Simulation summary

vacant O site in amorphous In–Ga–Zn oxide (In:Ga:Zn = 2:1:1), simulation cell of 171 atoms, sample ID 4, Fermi level at the conduction band bottom, energies vs. ½O₂
functional: HSE06
remark: a learned potential made the glass; not checked against measurements; corrected for the glass's own relaxation
site-minimum formation energy, charge +2: 1.77 eV

ferroelectric o-phase (Pca21) Hf₀.₅Zr₀.₅O₂ (001) layer between two grounded W (110) contacts, 8 cation planes thick, ordered alloy, bcc W strained to fit the film, abrupt single-domain model, polarization counted from cubic fluorite, with Ta in place of all the outermost cations and 1/2 O added for each outermost cation at its top interface
functional: r2SCAN+rVV10
remark: not checked against measurements
difference in electron barrier height averaged over both contacts (upward minus downward polarisation): -0.60 eV
E_up − E_down per unit area: -0.38 J m⁻²
bias V_TE on the top electrode for degenerate ±P states (linear approximation): 0.35 V